Simulation summary

r²SCAN+rVV10 gives Ag2HgSnTe3S [Cm, No. 8] a quadrupole coupling size (S) of 17.7 MHz and a highest NQR line (S) of 8.97 MHz.
r2SCAN predicts that Li2Sc2PdPtAl2 [P-4m2] has a quadrupole coupling size (Pd) of 20.9 MHz, a highest NQR line (Pd) of 6.27 MHz, a field gradient Vzz (Al) of 0.28 ×10²¹ V/m², a field gradient's asymmetry (Al) of 0.80, a quadrupole coupling size (Al) of 1.00 MHz and a highest NQR line (Al) of 0.274 MHz.
r2SCAN gives MgPdCuAu [Pmmm, No. 47] a quadrupole coupling size (Pd) of 91.8 MHz, a highest NQR line (Pd) of 26.6 MHz, a field gradient Vzz (Cu) of -2.49 ×10²¹ V/m², a field gradient's asymmetry (Cu) of 0.50, a quadrupole coupling size (Cu) of 13.3 MHz and a highest NQR line (Cu) of 6.90 MHz.
r²SCAN+rVV10 predicts that K6H2I3Cl [C2/m, No. 12] has a quadrupole coupling size (Cl) of 3.56 MHz and a highest NQR line (Cl) of 1.78 MHz.
r2SCAN predicts that MoCrAl [I4mm, No. 107] has a quadrupole coupling size (Cr) of 6.31 MHz, a highest NQR line (Cr) of 3.16 MHz, a field gradient Vzz (Al) of -1.25 ×10²¹ V/m², a field gradient's asymmetry (Al) of 0.00, a quadrupole coupling size (Al) of 4.45 MHz and a highest NQR line (Al) of 1.33 MHz.
r²SCAN+rVV10 gives CaLaCuSe3 [Pnma, No. 62] a quadrupole coupling size (La) of 20.5 MHz, a highest NQR line (La) of 4.31 MHz, a field gradient Vzz (Cu) of 1.49 ×10²¹ V/m², a field gradient's asymmetry (Cu) of 0.20, a quadrupole coupling size (Cu) of 7.91 MHz and a highest NQR line (Cu) of 3.98 MHz.
r2SCAN predicts that Ta2VRu [P4/mmm, No. 123] has a quadrupole coupling size (V) of 4.98 MHz, a highest NQR line (V) of 1.07 MHz, a field gradient Vzz (Ru) of -4.78 ×10²¹ V/m², a field gradient's asymmetry (Ru) of 0.00, a quadrupole coupling size (Ru) of 53.2 MHz and a highest NQR line (Ru) of 15.9 MHz.
r²SCAN+rVV10 gives SrLa2MgN [P4/mmm, No. 123] a quadrupole coupling size (La) of 164 MHz, a highest NQR line (La) of 35.0 MHz, a field gradient Vzz (Mg) of -0.41 ×10²¹ V/m², a field gradient's asymmetry (Mg) of 0.00, a quadrupole coupling size (Mg) of 1.99 MHz and a highest NQR line (Mg) of 0.596 MHz.
r2SCAN gives Ta2MnFeIr2Zn2 [P-4m2, No. 115] a quadrupole coupling size (Mn) of 9.07 MHz, a highest NQR line (Mn) of 2.72 MHz, a field gradient Vzz (Fe) of 0.14 ×10²¹ V/m², a field gradient's asymmetry (Fe) of 0.00, a field gradient Vzz (Zn) of -0.59 ×10²¹ V/m² and a field gradient's asymmetry (Zn) of 0.29.
r2SCAN gives monoclinic HfMo2O8 [C2/c, No. 15] a quadrupole coupling size (Mo) of 8.13 MHz and a highest NQR line (Mo) of 2.27 MHz.
r²SCAN+rVV10 predicts that RbNaIn2Br8 [I-4m2, No. 119] has a quadrupole coupling size (Na) of 0.758 MHz and a highest NQR line (Na) of 0.379 MHz.
r²SCAN+rVV10 predicts that PaICl [C2/m, No. 12] has a quadrupole coupling size (Cl) of 1.61 MHz and a highest NQR line (Cl) of 0.819 MHz.